Computed values

Calculations on the reaction Si2Cl6(g) → Si2Cl5* + Cl* (dissociative adsorption) at the two atoms of one dimer (bare Si and bare Si) on otherwise Cl-covered Si(001)-2×1 (2.36 nm² cell) with RPBE//r2SCAN+rVV10 (remark: r2SCAN+rVV10 missed its lab check on barriers) yield an activation barrier (from the adsorbed state) of 0.66 eV, a transition-state energy (relative to the separated reactants) of 1.12 eV, a reverse barrier of 1.28 eV and an overall barrier (largest rise from any state to a later one) of 1.12 eV.
With HSE06-D3(BJ)//r2SCAN+rVV10, we obtain for the etch step (*O)2GeF2 + HF(g) + H2O(g) → (*O)GeF3 + *OH + H2O(g) (HF breaking the Ge-O back bond, with H2O as the proton's relay; once the site has reacted with 1 HF; Ge in place of the reacting Si atom) on hydroxylated α-cristobalite SiO₂(101) (4.9 OH/nm², single silanols) (lateral cell size: 1.63 nm²) (remark: r2SCAN+rVV10 missed its lab check on barriers; the saddle may be that of another motion) an activation barrier (from the adsorbed state) of 0.97 eV, a transition-state energy (relative to the separated reactants) of -0.46 eV, a reverse barrier (from an intermediate) of 0.51 eV and an overall barrier (largest rise from any state to a later one, desorption included) of 1.20 eV.
Calculations on the etch step ClF3(g) → ClF2 (on 1 O) + F (on 1 Ge) (ClF3 breaking its Cl-F bond) on bare rutile GeO2(110) (1.07 nm² cell) with r2SCAN+rVV10 (remark: not checked against measurements; no saddle was found; sensitive to the slab's thickness; the barrier from the intact adsorbed state is unknown) yield an activation barrier (from the start of the path) of 0.00 eV.
Calculations on the etch step (*Ge)(*GeH)GeBr2 → the surface without it + GeBr2(g) (GeBr2 leaving; once the site has reacted with 1 HBr) on Ge(110), with one H on each top Ge atom (1.36 nm² cell) with HSE06-D3(BJ)//r2SCAN+rVV10 with a ωB97M-V cluster correction (remark: r2SCAN+rVV10 missed its lab check on barriers) yield an activation barrier of 1.20 eV, a reverse barrier (from the adsorbed products) of 1.10 eV and an overall barrier (largest rise from any state to a later one, desorption included) of 1.20 eV.
With RPBE//r2SCAN+rVV10, we obtain for the etch step (*N)3SiF + HF(g) + NH3(g) → (*N)2SiF2 + *NH + NH3(g) (HF breaking the Si-N back bond, with NH3 as the proton's relay) on amorphous Si₃N₄ substrate covered with NH₂ at 4.3 per nm² and NH at 4.3 per nm² (Si center, neighbors before reaction F (1.60 Å), N (1.73 Å), N (1.76 Å) and N (1.78 Å), scission of the 1.73 Å bond, 1.16 nm² cell) (remark: r2SCAN+rVV10 missed its lab check on barriers; a higher saddle may lie on the way; its edge-sharing tetrahedra may be unusually reactive; one patch of a glass that a learned potential made; one site of one small amorphous model; other bonds change too; the surface is metastable, as it has a lower form) an activation barrier (from the adsorbed state) of 1.55 eV, a transition-state energy (relative to the separated reactants) of 0.86 eV and a reverse barrier (from the adsorbed products) of 0.77 eV.
With r2SCAN+rVV10, we obtain for the ligand transfer F* + GaCl3 → Cl* + GaFCl2, which hands Cl to a top In atom (originally bonded to 6 F) on InF₃(011̄2) (in-plane supercell area: 1.17 nm2) (remark: this method missed its lab check on barriers; a higher saddle may lie on the way) an activation barrier (from the adsorbed state) of 0.74 eV, a transition-state energy (relative to the separated reactants) of -1.07 eV and a reverse barrier (from the adsorbed products) of 0.12 eV.
Calculations on the reaction SiHCl2* → SiHCl* + Cl* (decomposition of an adsorbed fragment; the group's Cl moves to a surface Si atom that is three or more bonds from its site, and its Si atom bonds to a surface Si atom that is two bonds from its site) at the two atoms of one dimer (Si-SiHCl2 and Si-H) on otherwise clean Si0.5Ge0.5(001)-2×1, strained to the lattice of Si (−2.0%) (2.36 nm² cell) with HSE06-D3(BJ)//r2SCAN+rVV10 (remark: r2SCAN+rVV10 missed its lab check on barriers; a state with two lone dangling bonds may have a lower, spin-polarized form; one random arrangement of the alloy) yield an activation barrier of 0.65 eV and a reverse barrier of 1.11 eV.